Simulation summary

GGA-PBEsol predicts that tetragonal Cs1 F1 I1 (I4/mmm, no. 139) has a formation enthalpy of -1.91 eV per atom.